crystal & system & theory & remark & work function [eV] \\
\hline
Hf₂PtS₃Se₃ & Bi-on-Se substitution (Bi_Se) (site 1 of 3) in a sheet, substitution level 1/9 & r2SCAN meta-GGA & doubtful & 5.0 \\